DFT results

1. tetragonal Ga₂SbP in P4̄m2: MACE-MPA-0 (machine-learned potential) E_mix (ref. GaP and GaSb, both F4̄3m) 51.20 meV/atom